tantalum (space group Im$\bar{3}$m), randomly distributed H interstitials, concentration of 3.0 per 100 host sites by DFT-PBEsol => minimum interatomic distance r$_{min}$ for H-H pairs 2.57 Å, d$_{min}$(H–Ta) 1.90 Å, minimum interatomic distance r$_{min}$ for Ta-Ta pairs 2.76 Å
titanium (space group P6$_3$/mmc), randomly distributed H interstitials, concentration of 12.0 per 100 host sites by DFT-PBEsol => minimum interatomic distance r$_{min}$ for H-H pairs 2.30 Å, d$_{min}$(H–Ti) 1.97 Å, minimum interatomic distance r$_{min}$ for Ti-Ti pairs 2.71 Å
rhodium metal (space group Fm$\bar{3}$m), randomly distributed H interstitials, concentration of 2.9 per 100 host sites by DFT-PBEsol => minimum interatomic distance r$_{min}$ for H-H pairs 2.69 Å, d$_{min}$(H–Rh) 1.91 Å, minimum interatomic distance r$_{min}$ for Rh-Rh pairs 2.63 Å
nickel monoaluminide (space group Pm$\bar{3}$m), randomly distributed H interstitials, concentration of 11.8 per 100 host sites by DFT-PBEsol => minimum interatomic distance r$_{min}$ for H-H pairs 2.47 Å, d$_{min}$(H–Al) 1.93 Å, d$_{min}$(H–Ni) 1.52 Å, minimum interatomic distance r$_{min}$ for Al-Al pairs 2.77 Å, d$_{min}$(Al–Ni) 2.40 Å, minimum interatomic distance r$_{min}$ for Ni-Ni pairs 2.64 Å